Calculations on a shorted capacitor of polar (Pca21) ZrO2 (001) between Ti-ended TiB2(0001) electrodes (8 cation planes thick, AlB2-type TiB2 strained to fit the film, abrupt single-domain model, polarization counted from cubic fluorite) with r²SCAN+rVV10 (remark: not checked against measurements; the film became distorted at an interface) yield an out-of-plane polarization change ΔPz from cubic fluorite to the film-center structure at zero field of 49.9 μC/cm2, an electric flux density D at mid-thickness of the film of 48.9 μC/cm2, an out-of-plane strain at the film center relative to bulk with the same in-plane lattice parameters of 0.2 % and an average out-of-plane polar cation–anion displacement in the bulk of 0.29 Å.
With r²SCAN+rVV10, we obtain for (0001)-oriented wurtzite-type Al0.86Sc0.14N between Ti(0001) electrodes at zero bias (t = 8 cation layers, cation-ordered alloy (minority species in zigzag chains), Ti (hcp) strained to lattice-match the film, monodomain state) (remark: not checked against measurements; an interface reacted) an out-of-plane zero-field polarization of the structure at the film center, relative to the layered hexagonal phase of 127.4 μC/cm2, an electric flux density D at mid-thickness of the film of 130.3 μC/cm2 and an out-of-plane strain at the film center relative to bulk with the same in-plane lattice parameters of 0.4 %.
Calculations on a RuAl(110)/Pca2_1-Hf0.5Zr0.5O2(001)/RuAl(110) heterostructure under short-circuit boundary conditions (10 cation layers thick, ordered alloy, CsCl-type RuAl strained to match the film, abrupt interfaces, single domain, polarization relative to cubic fluorite) with r²SCAN+rVV10 (remark: not checked against measurements) yield an out-of-plane polarization change ΔPz from cubic fluorite to the film-center structure at zero field of 54.7 μC/cm2, an electric flux density D at mid-thickness of the film of 54.8 μC/cm2, an out-of-plane strain at the film center relative to bulk with the same in-plane lattice parameters of -0.1 % and an average out-of-plane polar cation–anion displacement in the bulk of 0.29 Å.